{"compound": "EuPa2O6", "space_group": "P-3m1", "method": "r2SCAN", "magnetisation [T]": 0.66, "spin polarisation at Fermi level [%]": 95}
{"compound": "Sc6Mg2O", "space_group": "Fm-3m", "method": "r2SCAN", "magnetisation [T]": 0.068, "spin polarisation at Fermi level [%]": 22}
{"compound": "monoclinic Li3MnPtO6", "space_group": "C2", "method": "r2SCAN", "magnetisation [T]": 0.22, "spin polarisation at Fermi level [%]": 96}
{"compound": "trigonal KAgPuCl6", "space_group": "P-31c", "method": "r2SCAN+U", "magnetisation [T]": 0.16}
{"compound": "monoclinic Sc3MgO", "space_group": "Cm", "method": "r2SCAN", "magnetisation [T]": 0.024, "spin polarisation at Fermi level [%]": 15}
{"compound": "Ca2CrRhO6", "space_group": "P21/c", "method": "r2SCAN+U", "magnetisation [T]": 0.11, "spin polarisation at Fermi level [%]": 100}
{"compound": "Co2Ni", "space_group": "I41/amd", "method": "r2SCAN", "magnetisation [T]": 1.59, "spin polarisation at Fermi level [%]": -65}
{"compound": "rhombohedral CaNi3(CO3)4", "space_group": "R32", "method": "r2SCAN+U", "magnetisation [T]": 0.12}